Task: estimate the r²SCAN result for YPt2Si in Pnma, #62.
Answer: bulk modulus 157 GPa

Task: estimate the r²SCAN result for Sc2PtGa3 in Fmmm, #69.
Answer: resistivity times mean free path along worst axis 33.9 ×10⁻¹⁶ Ω m²

Task: estimate the r²SCAN result for Au3AsS3 in R3c, #161.
Answer: formation energy -0.12 eV/atom

Task: estimate the r²SCAN result for Ba4LuSbO8 in Cmmm, #65.
Answer: mean Bader basin volume (Ba) 24.1 Å³, mean Bader basin volume (Lu) 11.2 Å³, mean Bader basin volume (Sb) 8.8 Å³ and mean Bader basin volume (O) 14.8 Å³

Q: What does HSE06 give for monoclinic sodium hexafluoroferrate?
A: The calculated band gap is 5.39 eV.

Task: estimate the r²SCAN result for Rb3Tl3GeO8 in R-3m.
Answer: electron effective mass 0.33 m_e

Q: What does r2SCAN+rVV10 give for C11H12N4O3S in P-1, #2?
A: The bulk modulus is 17 GPa.

Task: estimate the r²SCAN result for RbHSO4 (rubidium hydrogen sulfate) in Pc, #7.
Answer: mean Bader charge (Rb) 0.92 e, mean Bader charge (H) 0.67 e, mean Bader charge (S) 4.04 e and mean Bader charge (O) -1.41 e